Computed values

Compound, Symmetry, System, Method, Remark, Result, experiment
HfNbTi2C4, P2/m, -, PBEsol, -, DOS near E_F (about ±0.2 eV) 0.247 states/eV per atom; G_VRH 202.5 GPa; E_VRH 487.4 GPa; ν_H 0.203; longitudinal acoustic velocity (polycrystalline average) 8.240 km/s; polycrystalline shear wave velocity 5.029 km/s, -
SiP, R-3m, -, PBEsol on HSE06 bands + SOC, -, "orientation-averaged electron mobility at 300 K 196.9 cm²/Vs; μ_e in the basal plane at 300 K 195.9 cm²/Vs; electron mobility (∥ c, 300 K) 198.9 cm²/Vs", -
In₂GaAl₃N₆, "P31m, trigonal", -, TASK, -, electron band mass 0.23 m_0, -
ScNbAl₄, "F4̄3m, cubic", -, rSCAN, -, theoretical electronic band gap 0.00 eV, -
Ba2AuBi, Fm-3m, -, PBEsol, -, volume 34.4 Å3/atom, -
Ta4NiIr7, C2/m, "+2% biaxial strain in the (001) plane, other dimensions held", PET-OMat-S (machine-learned potential), without LO-TO splitting, highest optical phonon frequency at Γ 179 1/cm, -
Ti4WC4, I4/m, -, HSE06, -, lowest optical phonon frequency at Γ (imaginary shown as negative) 166.7 1/cm, -
zinc blende aluminum nitride, -, -1% uniaxial strain along [111], sX-LDA, -, theoretical electronic band gap 4.26 eV, "unstrained AlN (zinc blende, F-43m): band gap 5.34 eV (indirect)"